Calculated properties

According to DFT-r2SCAN, hexagonal CaZnPb in P63mc, no. 186 has a spectral bandwidth of optical hyperbolicity of 0.00 eV, a CIELAB chroma of 5, a lightness in CIE L*a*b* colour space of 86, an a* of -5, a b* component in CIE L*a*b* color space of 1 and a minimum plasma energy over polarizations of 1.17 eV.
According to DFT-r2SCAN, hexagonal Y2PtAs2 in P63mc, no. 186 has a spectral bandwidth of optical hyperbolicity of 0.00 eV, a CIELAB chroma of 8, a lightness in CIE L*a*b* colour space of 69, an a* of 8, a b* component in CIE L*a*b* color space of 0.00 and a minimum plasma energy over polarizations of 1.86 eV.
At the DFT-r2SCAN level, cubic LuRh3C in Pm-3m, no. 221 shows a spectral bandwidth of optical hyperbolicity of 0.00 eV, a CIELAB chroma of 7, a lightness in CIE L*a*b* colour space of 79, an a* of -7, a b* component in CIE L*a*b* color space of 2 and a minimum plasma energy over polarizations of 1.59 eV.
At the DFT-r2SCAN level, orthorhombic MgAlSi in Pnma, no. 62 shows a spectral bandwidth of optical hyperbolicity of 0.00 eV, a CIELAB chroma of 9, a lightness in CIE L*a*b* colour space of 79, an a* of 2, a b* component in CIE L*a*b* color space of -9 and a minimum plasma energy over polarizations of 3.34 eV.
At the DFT-r2SCAN level, orthorhombic LuPt2 in Imma, no. 74 shows a spectral bandwidth of optical hyperbolicity of 0.00 eV, a CIELAB chroma of 4, a lightness in CIE L*a*b* colour space of 78, an a* of -4, a b* component in CIE L*a*b* color space of 0.00 and a minimum plasma energy over polarizations of 3.56 eV.
According to DFT-r2SCAN, hexagonal Pt2B in P63/mmc, no. 194 has a spectral bandwidth of optical hyperbolicity of 0.00 eV.
At the r2SCAN+rVV10 level, monoclinic PbBiTe4 in P2/m, no. 10 shows a spectral bandwidth of optical hyperbolicity of 0.81 eV, a CIELAB chroma of 6, a lightness in CIE L*a*b* colour space of 85, an a* of -2, a b* component in CIE L*a*b* color space of -6 and a minimum plasma energy over polarizations of 3.74 eV.
According to r2SCAN+rVV10, rhombohedral Zr3C2Bi2 in R-3m, no. 166 has a spectral bandwidth of optical hyperbolicity of 0.29 eV, a CIELAB chroma of 4, a lightness in CIE L*a*b* colour space of 78, an a* of 0.00, a b* component in CIE L*a*b* color space of 4 and a minimum plasma energy over polarizations of 0.91 eV.
At the DFT-r2SCAN level, cubic ordered CaMg0.75Hg0.25 in Im-3m, no. 229 shows a spectral bandwidth of optical hyperbolicity of 0.00 eV, a CIELAB chroma of 6, a lightness in CIE L*a*b* colour space of 82, an a* of -6, a b* component in CIE L*a*b* color space of -1 and a minimum plasma energy over polarizations of 5.27 eV.
According to r2SCAN+rVV10, orthorhombic Y2NiPo6 in Amm2, no. 38 has a spectral bandwidth of optical hyperbolicity of 1.40 eV, a CIELAB chroma of 5, a lightness in CIE L*a*b* colour space of 78, an a* of -1, a b* component in CIE L*a*b* color space of 4 and a minimum plasma energy over polarizations of 0.56 eV.
At the DFT-r2SCAN level, orthorhombic MoIrP in Pnma, no. 62 shows a spectral bandwidth of optical hyperbolicity of 0.00 eV, a CIELAB chroma of 5, a lightness in CIE L*a*b* colour space of 79, an a* of -2, a b* component in CIE L*a*b* color space of 4 and a solar-weighted absorptance of a planar surface of 44 %.
At the DFT-r2SCAN level, trigonal Li3CuZn5 in P-3m1, no. 164 shows a spectral bandwidth of optical hyperbolicity of 0.00 eV, a CIELAB chroma of 4, a lightness in CIE L*a*b* colour space of 89, an a* of 1, a b* component in CIE L*a*b* color space of 4 and a minimum plasma energy over polarizations of 6.01 eV.
At the DFT-r2SCAN level, trigonal Pt3Ga5Si in P3m1, no. 156 shows a spectral bandwidth of optical hyperbolicity of 0.00 eV, a CIELAB chroma of 29, a lightness in CIE L*a*b* colour space of 84, an a* of 4, a b* component in CIE L*a*b* color space of 29 and a minimum plasma energy over polarizations of 5.81 eV.
According to r2SCAN+rVV10, trigonal AgTe2 in P-3m1, no. 164 has a spectral bandwidth of optical hyperbolicity of 0.00 eV, a CIELAB chroma of 1, a lightness in CIE L*a*b* colour space of 94, an a* of -1, a b* component in CIE L*a*b* color space of 0.00 and a minimum plasma energy over polarizations of 6.53 eV.
At the DFT-r2SCAN level, tetragonal SrAl7P in I4mm, no. 107 shows a spectral bandwidth of optical hyperbolicity of 0.00 eV, a CIELAB chroma of 1, a lightness in CIE L*a*b* colour space of 87, an a* of 0.00, a b* component in CIE L*a*b* color space of -1 and a minimum plasma energy over polarizations of 3.19 eV.
At the DFT-r2SCAN level, cubic NiGaGe in F-43m, no. 216 shows a spectral bandwidth of optical hyperbolicity of 0.00 eV, a CIELAB chroma of 18, a lightness in CIE L*a*b* colour space of 74, an a* of -1, a b* component in CIE L*a*b* color space of -18 and a minimum plasma energy over polarizations of 7.38 eV.
According to r2SCAN+rVV10, InGaS in P-3m1 has a spectral bandwidth of optical hyperbolicity of 0.00 eV, a CIELAB chroma of 16, a lightness in CIE L*a*b* colour space of 79, an a* of 2, a b* component in CIE L*a*b* color space of 15 and a minimum plasma energy over polarizations of 2.96 eV.
According to DFT-r2SCAN, tetragonal CaPd2P2 in I4/mmm, no. 139 has a spectral bandwidth of optical hyperbolicity of 0.09 eV, a CIELAB chroma of 4, a lightness in CIE L*a*b* colour space of 71, an a* of 0.00, a b* component in CIE L*a*b* color space of 4 and a minimum plasma energy over polarizations of 4.46 eV.
At the DFT-r2SCAN level, Mg4Al3Ge4 in C2/m shows a spectral bandwidth of optical hyperbolicity of 0.00 eV, a CIELAB chroma of 7, a lightness in CIE L*a*b* colour space of 80, an a* of -2, a b* component in CIE L*a*b* color space of -7 and a minimum plasma energy over polarizations of 3.23 eV.
According to DFT-r2SCAN, C14 YMg2 in P63/mmc, no. 194 has a spectral bandwidth of optical hyperbolicity of 0.00 eV, a CIELAB chroma of 7, a lightness in CIE L*a*b* colour space of 74, an a* of 3, a b* component in CIE L*a*b* color space of -6 and a minimum plasma energy over polarizations of 3.05 eV.
According to DFT-r2SCAN, cubic LiPt4Ga8 in Pm-3m, no. 221 has a spectral bandwidth of optical hyperbolicity of 0.00 eV, a CIELAB chroma of 32, a lightness in CIE L*a*b* colour space of 85, an a* of 2, a b* component in CIE L*a*b* color space of 32 and a minimum plasma energy over polarizations of 7.90 eV.
According to DFT-r2SCAN, D022 TaPd3 has a spectral bandwidth of optical hyperbolicity of 0.00 eV, a CIELAB chroma of 3, a lightness in CIE L*a*b* colour space of 78, an a* of 2, a b* component in CIE L*a*b* color space of -2 and a minimum plasma energy over polarizations of 4.05 eV.
At the DFT-r2SCAN level, tetragonal NbPd2Pt in I4/mmm, no. 139 shows a spectral bandwidth of optical hyperbolicity of 0.00 eV, a CIELAB chroma of 7, a lightness in CIE L*a*b* colour space of 80, an a* of 2, a b* component in CIE L*a*b* color space of -6 and a minimum plasma energy over polarizations of 3.80 eV.
At the DFT-r2SCAN level, hexagonal Ti4AlSiC2 in P-6m2, no. 187 shows a spectral bandwidth of optical hyperbolicity of 0.00 eV, a CIELAB chroma of 2, a lightness in CIE L*a*b* colour space of 73, an a* of 2, a b* component in CIE L*a*b* color space of 0.00 and a minimum plasma energy over polarizations of 2.89 eV.